Calculated properties

Task: estimate the r²SCAN result for La₃CuO₆ (Cmc2₁).
Answer: electron mass (along a) 6.6 m_e and electron mass (along c) 8.6 m_e

Task: estimate the r²SCAN result for BaPt(BO3)2 (R-3).
Answer: electron mass (in the ab plane) 1.9 m_e and electron mass (along c) 3.2 m_e

Task: estimate the r2SCAN+rVV10 result for C₈H₁₆Cl₂N₄O₂ (P2₁).
Answer: electron mass (along a) 2.0 m_e and electron mass (along b) 2.9 m_e

Q: What does r2SCAN+rVV10 give for In₂ZrBr₄Cl₂ (C2/m)?
A: The electron mass (along b) is 0.94 m_e, the electron mass (at 8° from [10−1]) is 1.5 m_e and the electron mass (at 24° from [101]) is 7.6 m_e.

Task: estimate the r2SCAN+rVV10 result for WMoTe₃Se (P6̄m2).
Answer: electron mass (in the ab plane) 0.31 m_e

Task: estimate the r2SCAN+rVV10 result for CrSiS₃ (R3̄).
Answer: electron mass (in the ab plane) 1.1 m_e and electron mass (along c) 4.9 m_e

Task: estimate the r²SCAN result for plutonium oxyfluoride (P4/nmm).
Answer: electron mass (in the ab plane) 5.4 m_e

Q: What does r2SCAN+rVV10 give for K2SeI2Br4 (I4/m)?
A: The electron mass (in the ab plane) is 0.73 m_e and the electron mass (along c) is 0.36 m_e.

Task: estimate the r2SCAN+rVV10 result for InCmCl6 (C2).
Answer: electron mass (at 8° from [101]) 1.1 m_e, electron mass (along b) 1.5 m_e and electron mass (at 12° from [10−1]) 2.5 m_e

Q: What does r2SCAN+U+rVV10 give for iron(II) bromide (C2/m)?
A: The electron mass (along b) is 0.75 m_e and the electron mass (along a) is 6.2 m_e.

Task: estimate the r²SCAN result for KPdCr2O8 (P-3).
Answer: electron mass (in the ab plane) 3.7 m_e

Q: What does r2SCAN+rVV10 give for CsTl₂In₃Br₆ (C2/m)?
A: The electron mass (along b) is 0.35 m_e, the electron mass (at 24° from [101]) is 0.38 m_e and the electron mass (at 14° from [10−1]) is 0.47 m_e.

Q: What does r2SCAN+rVV10 give for W(BO₃)₂ (C2/m)?
A: The electron mass (along b) is 0.61 m_e, the electron mass (along a) is 0.64 m_e and the electron mass (normal to the ab plane) is 3.3 m_e.

Task: estimate the r²SCAN result for Sr₄RhNbO₈ (Cmmm).
Answer: electron mass (along a) 0.28 m_e and electron mass (along c) 0.28 m_e

Q: What does r²SCAN give for Cs2TlHg2F7 (I4/mmm)?
A: The electron mass (in the ab plane) is 0.68 m_e and the electron mass (along c) is 1.3 m_e.

Q: What does r²SCAN give for Cu₂GaBSe₄ (I4̄)?
A: The electron mass (in the ab plane) is 0.15 m_e and the electron mass (along c) is 0.15 m_e.

Task: estimate the r2SCAN+rVV10 result for FrNaPo (P4/nmm).
Answer: electron mass (in the ab plane) 0.17 m_e and electron mass (along c) 0.18 m_e

Q: What does r2SCAN+rVV10 give for SrPb₂Br₆ (C2/m)?
A: The electron mass (along b) is 0.31 m_e, the electron mass (at 3° from the normal to the bc plane) is 0.66 m_e and the electron mass (at 3° from c) is 1.9 m_e.

Q: What does r²SCAN give for Ba₃Mo₂O₉ (R3̄c)?
A: The electron mass (in the ab plane) is 8.9 m_e and the electron mass (along c) is 2.4 m_e.

Q: What does r2SCAN+rVV10 give for UOAt (P4/nmm)?
A: The electron mass (in the ab plane) is 0.90 m_e and the electron mass (along c) is 2.9 m_e.

Q: What does r²SCAN give for AcCrPuO₆ (P3̄1c)?
A: The electron mass (in the ab plane) is 48 m_e and the electron mass (along c) is 43 m_e.

Q: What does r2SCAN+U give for Ba4FeRuO8 (Cmmm)?
A: The electron mass (along c) is 1.1 m_e.

Task: estimate the r2SCAN+rVV10 result for CuC₃N₃H₄Cl (P1̄).
Answer: electron mass (at 6° from c) 1.6 m_e, electron mass (at 19° from the normal to the ac plane) 4.2 m_e and electron mass (at 17° from the normal to the bc plane) 5.8 m_e

Task: estimate the r²SCAN result for Rb₂W₂O₃(O₂)₄·3H₂O (P1̄).
Answer: electron mass (at 7° from [11−1]) 21 m_e